DFT results

We ran HISS+SOC on a neutral S vacancy (V_S) (site 1 of 2) in a sheet of HfTiSnS6 (36-atom supercell) and found that its ionization potential is 6.71 eV.
When the (11-20) surface plane of HgAsP [R3m, No. 160] (film 5.2 angstroms in thickness) is calculated with r²SCAN, the ionization potential is 5.15 eV.
When the (010) surface plane of Cs2Cd2SPo2 [C2/m, No. 12] (film 9.4 angstroms in thickness) is calculated with BLYP, the ionization potential is 4.04 eV.
We ran r²SCAN on a S-for-I substitution (S_I) (next to 2 Ca and 1 Sr) in a sheet of Sr2CaI6 (1 in every 18 substituted) and found that its ionization potential is 6.87 eV.
We ran PBEsol on the (11-20) surface plane of ordered Cd0.25Zn0.75S [R3m, No. 160] (film 7.7 angstroms in thickness) and found that its ionization potential is 6.11 eV.
We ran rVV10 on a two-dimensional crystal of GeAs2 [Pbam, No. 55] (1-layer slab) and found that its ionization potential is 5.18 eV.
We ran PBEsol on the (11-20) surface plane of La2LuScO6 [P-6m2, No. 187] (film 5.6 angstroms in thickness) and found that its ionization potential is 4.30 eV.
We ran HSE06 on the (010) surface of SrH2PbO2Br2 [Cm] (8.1 Å film) and found that its ionization potential is 6.44 eV.
When the (11-20) surface plane of LiYPo2 [R-3m, No. 166] (film 13.1 angstroms in thickness) is calculated with r²SCAN, the ionization potential is 4.83 eV.
We ran LDA on the (110) surface plane of KSrRhH6 [F-43m, No. 216] (film 8.1 angstroms in thickness) and found that its ionization potential is 5.04 eV.
When the (100) surface plane of Cs2PbBrI3 [Immm, No. 71] (film 8.8 angstroms in thickness) is calculated with MS0, the ionization potential is 5.12 eV.
When a (001)-cut slab of GeTe2 (thickness ≈ 12 Å) is calculated with HSE06 (remark: doubtful: this k-mesh is coarse for a metal), the ionization potential is 5.53 eV.
When the (100) surface plane of SrO2 [Immm, No. 71] (film 18.9 angstroms in thickness) is calculated with PBEsol, the ionization potential is 3.28 eV.
When a sheet of Hf2SSe3 [P21/m] (2 layers) is calculated with HSE06+D3(BJ), the ionization potential is 6.23 eV.
We ran optB86b-vdW on the (010) surface of In2AlAs2Sb [Cm] (10.8 Å film) and found that its ionization potential is 4.97 eV.
When the (110) surface of wolframite-type MgMoO4 [P2/c] (3.6 Å film) is calculated with HSE06, the ionization potential is 8.05 eV.
When the (010) surface plane of BaSn2Te3 [P-1, No. 2] (film 20.9 angstroms in thickness) is calculated with r²SCAN, the ionization potential is 5.34 eV.
We ran r²SCAN on a neutral Cu vacancy in a sheet of Cu2CrS4 (28-atom cell) and found that its ionization potential is 5.69 eV.
We ran r²SCAN on the (100) surface plane of SrGeV2O8 [C2/m, No. 12] (film 8.4 angstroms in thickness) and found that its ionization potential is 6.71 eV.
We ran r²SCAN on the (11-20) surface plane of ordered Sc0.25In0.25Al0.5N [P3m1, No. 156] (film 8.3 angstroms in thickness) and found that its ionization potential is 4.88 eV.
When the (010) surface plane of CsRbTlSb [Imm2, No. 44] (film 12.4 angstroms in thickness) is calculated with r²SCAN, the ionization potential is 1.90 eV.
When the (11-20) surface plane of Cs2PbF6 [P-3m1, No. 164] (film 12.8 angstroms in thickness) is calculated with r²SCAN+SOC, the ionization potential is 8.45 eV.
We ran HSEsol on the (11-20) surface plane of ordered Mg0.4Zn0.6S0.2Te0.8 [R3m, No. 160] (film 8.6 angstroms in thickness) and found that its ionization potential is 5.92 eV.
We ran HSE06 on the (11-20) surface plane of ordered Mg0.25Cd0.75Se0.25Te0.75 [P3m1, No. 156] (film 11.3 angstroms in thickness) and found that its ionization potential is 5.98 eV.